DFT results

| formula | space group | system | theory | remark | substitution energy [eV] |
|---|---|---|---|---|---|
| tetragonal Ag5Cu2 intermetallic | I4/mmm | Mg_Ag center (site 3 of 3), 1 in every 25 substituted | PBEsol | - | -0.7 |
| hexagonal La2PtAs2 (lanthanum platinum arsenide) | P63/mmc | Sn_As center (6-fold site), 1 in every 12 substituted | r2SCAN | - | 2.5 |
| stibnite antimony sulfide | Pnma | Na_Sb center (3-fold site), 1 in every 16 substituted | r2SCAN+D3(BJ) | - | -0.1 |
| NiIn2GeO6 | R3 | Fe substituting for Ge, 1 in 4 | r2SCAN+rVV10 | doubtful: it includes the strain energy of another functional's geometry | 1.6 |
| trigonal HfTa5C6 (hafnium tantalum carbide) | P-3m1 | Sc_Hf center, 1 in every 4 substituted | r2SCAN+SOC | doubtful: it includes the strain energy of another functional's geometry | 0.0 |
| trigonal Au7Cu2 intermetallic | P-31m | Pd_Au center (next to 6 Au and 6 Cu), 1 in every 21 substituted | HSE06 | doubtful | -0.6 |
| cubic Ba2MgPtO6 (barium magnesium platinum oxide) | Fm-3m | Sn_Mg center, 1 in every 4 substituted | r2SCAN | - | 0.7 |
| Cr3Si-type RhNb3 | - | Ti_Nb center, 1 in every 24 substituted | r2SCAN+SOC | - | -0.4 |
| Pt2In3 | P-3m1 | Sb substituting for In (6-fold site), 1 in 18 | PBEsol | - | 0.9 |
| TiTaNbRh | F-43m | Zr substituting for Ta, 1 in 8 | PBEsol | - | 0.1 |
| double perovskite BiLuSr2O6 | - | Hf_Lu center, 1 in every 4 substituted | OFR2 | doubtful: it includes the strain energy of another functional's geometry | -0.8 |
| tetragonal Pt2CuAl2 intermetallic | P4/mbm | Ir_Pt center, 1 in every 12 substituted | LDA | doubtful: it includes the strain energy of another functional's geometry | 0.4 |
| tetragonal Pd12CuIn3 intermetallic | P4/mmm | Hg_In center (site 1 of 2), 1 in every 6 substituted | r2SCAN-L | doubtful: it includes the strain energy of another functional's geometry | 1.4 |
| HfWSi2C4 | P3m1 | Ge substituting for C (next to 4 Si), 1 in 16 | r2SCAN | - | 2.5 |
| tetragonal In2Ga3AlAs6 (indium gallium aluminum arsenide) | P-4m2 | Cd_Ga center (site 2 of 2), 1 in every 6 substituted | HSE06 | doubtful: it includes the strain energy of another functional's geometry | 1.3 |
| wurtzite-stannite CdCu2SiS4 | - | Na_Cd center, 1 in every 4 substituted | PBEsol | - | -0.5 |